## La4Rh2Br3 in R-3m, temperature: 300
r2SCAN+D4 results
remark: without scattering by electrons; metallic, and in good metals electrons carry most of the heat; the lattice part leaves out scattering by electrons, so may be too high
mean lattice thermal conductivity with one isotope of each element at 300 K by the Boltzmann equation in r2SCAN: 1.66 W/(m K)

## monoclinic MnSb2S4
r2SCAN+rVV10 results
remark: without scattering by spins
mean lattice thermal conductivity with one isotope of each element at 300 K by the Boltzmann equation in r2SCAN: 1.97 W/(m K)
lattice thermal conductivity in its best direction at 300 K by the Boltzmann equation in r2SCAN: 3.59 W/(m K)

## BaAl4O7 in C2/c, temperature: 300
DFT (r2SCAN) results
mean lattice thermal conductivity with one isotope of each element at 300 K by the Boltzmann equation in r2SCAN: 6.99 W/(m K)
share of the heat-carrying phonons' scattering that is by four-phonon collisions at 300 K by the Boltzmann equation in r2SCAN: 6.2 %
free path beyond which half of the heat is carried at 300 K by the Boltzmann equation in r2SCAN: 44.8 nm

## AgSb4Te7 in P-3m1, #164
r2SCAN+rVV10 results
remark: without scattering by electrons; metallic, and in good metals electrons carry most of the heat; the lattice part leaves out scattering by electrons, so may be too high
mean lattice thermal conductivity with one isotope of each element at 300 K by the Boltzmann equation in r2SCAN: 1.25 W/(m K)
lattice thermal conductivity in its best direction at 300 K by the Boltzmann equation in r2SCAN: 1.66 W/(m K)

## Bi8Te3 in R-3m, #166
r2SCAN+D4 results
remark: without scattering by electrons; metallic, and in good metals electrons carry most of the heat; the lattice part leaves out scattering by electrons, so may be too high
mean lattice thermal conductivity with one isotope of each element at 300 K by the Boltzmann equation in r2SCAN: 1.49 W/(m K)